Simulation summary

We ran r2SCAN on HSE06 geometries on W on Ge's site in diamond-cubic Ge [Fd-3m] (at the measured lattice, charge -1, spin 1/2, about D2d symmetry, nucleus: Ge with 4 Ge at 2.45 Å, 8.01 Å from the atom with the most spin, mean of 4 alike) (remark: the isotropic part lacks core polarization) and found that its a_iso(⁷³Ge) is -1.10 MHz and its ⁷³Ge anisotropic hf coupling A_aniso (A∥ = A_iso + 2A_aniso) is -0.11 MHz.